Calculations on La on Hf's site in HfSiO4 (I41/amd) (charge +1, spin 1, about C1 symmetry, nucleus: O with 1 Si at 1.66 Å and 2 Hf at 2.19 to 2.29 Å, 2.25 Å from the atom with the most spin) with DD-PBE0 on HSE06 geometries (remark: the defect's images may have set the spin's place) yield a ¹⁷O A_iso of -27.6 MHz, a uniaxial hyperfine constant b of the oxygen-17 nucleus (A∥ = a + 2b) of -28.9 MHz and a Voronoi atomic spin population ρ of 0.344 electrons.
With r2SCAN on HSE06 geometries, we obtain for As on Ge's site next to F on O's site in rutile GeO2 (P42/mnm) (charge +1, spin 1/2, about Cs symmetry, nucleus: O with 2 Ge at 1.86 to 1.94 Å and 1 As at 1.94 Å, 1.94 Å from the atom with the most spin) (remark: this charge is never the stable one; in a test radical the isotropic part was over 25% off the all-electron value) a ¹⁷O A_iso of -119 MHz and a uniaxial hyperfine constant b of the oxygen-17 nucleus (A∥ = a + 2b) of -20.6 MHz.